DFT results

charge-compensated Dy-doped tetragonal HfO2 (P42/nmc) with Dy on 18.8% of cation sites and vacancies on 4.69% of O sites (stress-free, one quasi-random Hf26Dy6O61 cell) was studied in PBEsol (remark: not checked against measurements; the tetragonal cell is distorted, and is tetragonal only on average; nearer to cubic than to tetragonal), where its ε∞ (mean) equals 5.00.
Within B2GP-PLYP-D3(BJ)//ωB97X-D3(BJ), the gas-phase dissociative electron attachment e⁻ + Mo(CF3)Cl5 → Mo(CF3)Cl4 + Cl⁻ (remark: not checked against measurements) is found to have an Eth (thermochemical, 0 K) of -1.77 eV.
The reaction O-H* + Mo(cht)(CO)3 → O-Mo(CO)3(cht·H)* (Mo(cht)(CO)3 = tricarbonyl(cycloheptatriene)molybdenum) at a full inhibitor layer of (dimethylamino)trimethylsilane (bound by SiMe3(NMe2) + H* → SiC3H9* + C2H7N; 2.8 per nm²), less one molecule per cell, on amorphous SiO2 with 4.1 OH/nm² (1.45 nm² cell) was studied in ωB97M-V//r2SCAN+rVV10 (remark: not checked against measurements; one patch of a glass that a learned potential made; the slab has a lower form), where its E(adsorbed products) − E(separated reactants) equals -0.46 eV.
Within r2SCAN, an O atom (bonded to 3 In and 1 Ga; 3.59 Å from the defect) at an O vacancy holding two H (charge +2; as one H on metal and a hydroxyl; the missing O was bonded to 3 In and 1 Ga; nearest metals Ga at 1.9 Å, In at 2.3 Å, In at 2.4 Å, In at 2.6 Å and In at 3.5 Å) in low-density a-InGaZnO4 (ρ = 5.53 g/cm³) (remark: such values missed their lab check; a learned potential made the glass; includes a lasting rearrangement of the glass) is found to have a nuclear quadrupole coupling constant C_Q of ¹⁷O of -2.33 MHz and a quadrupolar asymmetry of 0.13.
An In atom (with a share of the trapped electrons; neighbours O at 2.15, 2.18, 2.19, 2.24 and 2.41 Å; nearest metal Ga at 2.73 Å; 1.94 Å from the defect) at an O vacancy (charge 0; the missing O was bonded to 1 In and 2 Ga; nearest metals Ga at 1.2 Å, In at 1.9 Å, Ga at 2.1 Å, Ga at 3.3 Å and Zn at 3.4 Å) in a-In–Ga–Zn–O with cation ratio In:Ga:Zn = 2:1:2 was studied in HSE06 on r2SCAN geometries (remark: such values missed their lab check, which had only other elements; a learned potential made the glass; it may ionize in a larger cell; the sign means little, as η is near 1), where its ¹¹⁵In C_Q equals -150 MHz and its quadrupolar asymmetry equals 0.99.
V_{Si}-O_{C} in 4H-SiC (on the hexagonal site of C and the quasi-cubic site of Si, net spin 2 μB at charge 0 and 1 μB at charge -1) was studied in r2SCAN (remark: such values missed their lab check), where its Franck–Condon energy EFC in final charge state 0, from the ground-state geometry of initial charge state -1 equals 0.30 eV, its S (q = 0, from the q = -1 geometry) equals 4.1, its effective harmonic phonon energy of the q = 0 potential energy curve in the 0/-1 configuration coordinate diagram equals 62 meV, its Franck–Condon energy EFC in final charge state -1, from the ground-state geometry of initial charge state 0 equals 0.29 eV, its S (q = -1, from the q = 0 geometry) equals 3.8 and its effective harmonic phonon energy of the q = -1 potential energy curve in the 0/-1 configuration coordinate diagram equals 65 meV.
one Sn atom on free-standing monolayer 1T-SnS2 with one S vacancy in the upper face was studied in HSE06+rVV10 on r2SCAN+rVV10 geometries (remark: the same calculation in r2SCAN+rVV10 missed its lab check; a site away from the opening is lower), where its Eb at the lowest-energy site, relative to the free atom (positive = bound) equals 3.52 eV and its energy at the most stable site relative to an adatom on the pristine sheet equals -1.24 eV.
Within optB88-vdW//rev-vdW-DF2, *CH3C(O)2CHC(CH3)O → *CH3C(O)2CHC(CH2)O + *H over Ru(10-11) (remark: not checked against measurements) is found to have a reaction energy for separately adsorbed reactants and products of -0.45 eV.
Co_{Hf} in baddeleyite-type HfO2 (net spin 3 μB at charge +2 and 2 μB at charge +1, in a metastable form at charge +2) was studied in DD-r2SCAN + one-dimensional multiphonon theory with HSE06 coupling (remark: the same atoms are lower as another defect; the spin is unsure; the carrier changes its orbital on the way; the host also self-traps holes; from an extrapolated curve; such values missed their lab check badly, and real capture can be far faster), where its direct multiphonon-emission cross section for valence-band hole capture at 300 K, q = +1 equals 2.4e-17 cm².
the gas-phase reaction GaH3(OMe2) → GaH3 + Me2O was studied in a collision-limit estimate on ωB97M-V//PBE0-D3(BJ) (remark: not checked against measurements), where its log10 of the upper-bound first-order rate constant (s⁻¹) in the high-pressure limit at 200 °C equals 9.6, its log10 of the upper-bound first-order rate constant (s⁻¹) in the high-pressure limit at 300 °C equals 10.8 and its log10 of the upper-bound first-order rate constant (s⁻¹) in the high-pressure limit at 400 °C equals 11.6.
Al(CH3)BrCl on Al/Sc-terminated Al3Sc(111) was studied in rev-vdW-DF2 (remark: this method missed its lab check on binding energies; some starts fell apart, so it may be short-lived), where its ΔG of adsorption at 200 °C and a pressure of 10 Pa, harmonic adsorbate model equals -0.54 eV, its ΔG of adsorption at 300 °C and a pressure of 10 Pa, harmonic adsorbate model equals -0.27 eV and its ΔG of adsorption at 400 °C and a pressure of 10 Pa, harmonic adsorbate model equals -0.02 eV.
Within DD-r2SCAN, F_{i}-V_{Ge} in zincblende Si0.5Ge0.5 (an ordered alloy, net spin 2 μB at charge -1 and 1 μB at charge -2) (remark: the spin is unsure; the carrier changes its orbital on the way; such barriers missed their lab check, and real ones can be far lower) is found to have a classical electron capture barrier at charge -1 from the configuration coordinate diagram of 0.01 eV, a nonradiative electron capture barrier in the Marcus approximation, charge state -1 before capture of 0.01 eV and a ΔEb for h⁺ capture (Marcus), initial charge state -2 of 1.16 eV.
the homogeneous gas reaction in which AlH(CH3)2 and BH3 swap ligands to yield AlH2(CH3) and BH2CH3 was studied in ωB97X-D3(BJ), where its entropy change of the reaction at 298 K and 1 bar equals 12.2 J/(mol K) and its zero-point energy correction to the reaction enthalpy equals 1.4 kJ mol⁻¹.
a VN(001)/P4mm-PbTiO3(001)/VN(001) capacitor under short-circuit boundary conditions (17 cation planes thick, ending in PbO, rock-salt VN strained to fit the film, abrupt single-domain model) was studied in r2SCAN+rVV10 (remark: not checked against measurements; the electrode is strained by up to 5.3%; carriers spilled into the film in r2SCAN+rVV10, so barriers and fields reflect a pinned band edge, not the interface), where its P⊥(mid-film)/P⊥(bulk) equals 102 %.
Within rev-vdW-DF2, solid Ga2(C4H7O3)2(Me)4 (C4H7O3 has SMILES COC(=O)C(C)[O-]) (molecular crystal, space group P21/c, 2 formula units per primitive cell) is found to have a mean distance between bonded gallium and oxygen atoms of 2.018 angstrom, a mean distance between bonded gallium and carbon atoms of 1.969 angstrom, a closest intermolecular O···H contact of 2.45 angstrom, an intermolecular d_min(H···H) of 2.27 angstrom, a closest intermolecular C···H contact of 2.87 angstrom and a closest intermolecular Ga···C contact of 4.23 angstrom.
the Cl_Co defect 1.9 Å beneath the Co/Si-terminated (110) surface of CoSi2 was studied in r2SCAN+rVV10 on rescaled rev-vdW-DF2 geometries (remark: the same calculation in rev-vdW-DF2 missed its lab check on pure metals; metastable, as the impurity lies over 1 eV lower away from the site), where its substitutional defect formation energy E_f (Cl source: gaseous HCl − ½ H2, Co sink: ferromagnetic solid Co) equals 3.77 eV and its segregation energy relative to the equivalent site 3.8 Å below the surface (negative if this site is favored) equals -0.13 eV.
Within r2SCAN-D4//ωB97X-D3(BJ), the gas-phase EI fragmentation pathway CuCl(OH) + e⁻ → Cu(OH) + Cl⁺ + 2e⁻ (remark: not checked against measurements; the double hybrid and the other functionals disagree) is found to have an Eth (thermochemical, 0 K) of 16.68 eV.
Within transition-state theory on PBE0-D3(BJ), the gas-phase reaction NiCp2 + H2 → NiCpH + CpH (remark: not checked against measurements; the saddle lies below the separated products; oxidative addition wasn't searched) is found to have a log10 of the reaction frequency per molecule (s⁻¹) in 100 Pa of co-reactant at 200 °C of -10.7, a log10 of the reaction frequency per molecule (s⁻¹) in 100 Pa of co-reactant at 300 °C of -8.0 and a log10 of the reaction frequency per molecule (s⁻¹) in 100 Pa of co-reactant at 400 °C of -6.0.
Within rev-vdW-DF2, a bilayer of α-In2Se3-type In2S3 (fourfold side down) on α-In2Se3-type In2S3 (fourfold side up) in AcBbA AbBcA stacking (sites lettered from the bottom, anions in capitals) (remark: not checked against measurements; a layer's own planes slip at some shifts, so it may keep its form only by symmetry; sensitive to the choice of valence shells) is found to have a relative stacking energy ΔE (reference: AcBbA BcCaB) of 88.46 meV per unit cell and an interlayer spacing d (between the facing atomic planes) of 3.690 angstrom.
Within B2GP-PLYP-D3(BJ)//ωB97X-D3(BJ), the gas-phase EI fragmentation pathway TiH2F2 + e⁻ → TiH2F + F⁺ + 2e⁻ (remark: not checked against measurements) is found to have an Eth (thermochemical, 0 K) of 23.46 eV.
the protonolysis reaction IrF6 + HN(CH3)2 → Ir(N(CH3)2)F5 + HF in the gas phase was studied in ωB97X-D3(BJ) (remark: spin-contaminated), where its entropy change of the reaction at 298 K and 1 bar equals -8.3 J/(mol K) and its zero-point energy correction to the reaction enthalpy equals -13.4 kJ mol⁻¹.
Within r2SCAN ΔSCF on r2SCAN+rVV10 geometries, structurally distorted (100)-oriented cubic TaN with a bare surface (remark: its lab check passed, but had no case like this; the thin slab distorts; the surface is metastable, as it has a lower form; its calibration, in a metal, may not carry over) is found to have a bulk Ta 4f7/2 binding energy (interior line, referenced to the Fermi level, calibrated to one measured line) of 24.02 eV.
An O atom (bonded to 3 Ga; 3.08 Å from the defect) at an O vacancy holding one H (charge +1; as H on metal; the missing O was bonded to 3 Ga; nearest metals Ga at 1.8 Å, Ga at 2.2 Å, Ga at 2.4 Å, Ga at 3.3 Å and Ga at 3.5 Å) in amorphous Ga-Zn-O with Ga:Zn = 5:1 was studied in LAK on r2SCAN geometries (remark: such values missed their lab check; a learned potential made the glass), where its nuclear quadrupole coupling constant C_Q of ¹⁷O equals 5.92 MHz.
Within PBEsol, the band of the Si-H stretch of SiH bonded to Ge and two Si (one mode per cell) at the reacting site after the step SiH4(g) → SiH3* + H* (at two bonded surface atoms (bare Ge and bare Ge)) on otherwise hydrogen-covered silicon (110) face (1.3 nm² cell) (remark: the product may have lower forms) is found to have a harmonic frequency ω of 2084 cm-1.
gaseous NF2Br (name: bromodifluoroamine) was studied in binary-encounter-Bethe (BEB) theory on Hartree-Fock orbitals with an ωB97M-V threshold (remark: not checked against measurements), where its electron-impact TICS at 12 eV equals 0.0553 Å², its electron-impact TICS at 15 eV equals 0.643 Å², its electron-impact TICS at 20 eV equals 1.79 Å², its electron-impact TICS at 30 eV equals 3.86 Å², its electron-impact TICS at 50 eV equals 5.97 Å² and its electron-impact TICS at 70 eV equals 6.69 Å².
Within r2SCAN, an O atom (bonded to 2 In and 1 Ga; 3.03 Å from the defect) at an O vacancy holding one H (charge -1; as H on metal; the missing O was bonded to 3 In and 1 Zn; nearest metals In at 1.7 Å, In at 2.0 Å, In at 2.3 Å, In at 3.5 Å and In at 3.9 Å) in a-In–Ga–Zn–O with cation ratio In:Ga:Zn = 10:1:1 (remark: such values missed their lab check; a learned potential made the glass; it may ionize in a larger cell; metals trap two of the electrons, and in HSE06 such forms are almost never as stable as charge +1) is found to have a nuclear quadrupole coupling constant C_Q of ¹⁷O of 4.32 MHz and a quadrupolar asymmetry of 0.43.
Within optB88-vdW//rev-vdW-DF2, Ti(NH3)F2(ads) → Ti(NH2)F2(ads) + H(ads) on TiN(100) with mixed N/Ti termination (remark: the same calculation in rev-vdW-DF2 missed its lab check; the barrier may be too low, as DFT didn't follow the whole path) is found to have a forward barrier Ea,fwd, referenced to the adsorbed reactant of 0.68 eV.
Within HSE06, O_{i} in monoclinic ZrO2 (charge +1, spin 1/2, about C1 symmetry, nucleus: Zr with 8 O at 2.07 to 2.59 Å, 2.59 Å from the atom with the most spin) (remark: this charge is never the stable one; the isotropic part is numerically unsure by about 3 MHz; the isotropic part lacks core polarization) is found to have a ⁹¹Zr isotropic hyperfine coupling constant of 3.02 MHz.
Within PBE0-D3(BJ)//ωB97X-D3(BJ), the gas-phase dissociative electron attachment e⁻ + Y(vinyl)Cl2 → YCl2⁻ + C2H3 (remark: not checked against measurements) is found to have an Eth (thermochemical, 0 K) of 2.04 eV.
Mg3In (P63/mmc) (r2SCAN structure) was studied in PBEsol, where its average Fermi velocity equals 10.2 ×10⁵ m/s.
Within harmonic transition-state theory on r2SCAN+rVV10//rev-vdW-DF2, the reaction SiHCl* → SiCl* + H* on Ni-terminated δ-Ni2Si(100) (axes b < a < c) (remark: the same calculation in rev-vdW-DF2 missed its lab check on barriers) is found to have a base-10 logarithm of the forward reaction rate constant in s⁻¹ at 200 °C of 10.3, a base-10 logarithm of the forward reaction rate constant in s⁻¹ at 300 °C of 11.0, a base-10 logarithm of the forward reaction rate constant in s⁻¹ at 400 °C of 11.4 and a log₁₀(k_−1/s⁻¹), reverse step, per site with θ = 1 for each reacting adsorbate, T = 300 °C of 13.1.
Within r2SCAN+rVV10, the reaction Si-O + H2O → Si-OH + H-O of one molecule with one Si-O bond in borophosphosilicate glass with a 3:2:14 molar ratio of boron to phosphorus to silicon (model composition Si28B6P4O75) (at one 1.64 Å bond picked as typical, with the attacked Si bonded to 4 O, and the leaving O to 2 Si at an angle of 128° to the bond, at the transition state) (remark: the glass is a bond-switching model; a higher saddle may lie on the way) is found to have a Bader charge on Si at the site of attack of 3.27 e, an atoms-in-molecules (AIM) net charge of the leaving oxygen of -1.55 e, a Bader charge on the O atom of the molecule of -1.39 e and a QTAIM charge of the transferred H atom of 0.68 e.